DFT results

La5Sb2NSe [P4/mmm] by r2SCAN+rVV10 => L* 59, redness (a*) 0.00, b* value -5, CIELAB chroma C* 5